| crystal | symmetry | method | result |
|---|---|---|---|
| scheelite strontium tungsten oxide | No. 88 | r²SCAN | volume 14.7 A^3/atom |
| TiTa2W3N6 | No. 156 | HSE | average DOS within approximately ±0.4 eV of the Fermi level 0.271 states/eV per atom |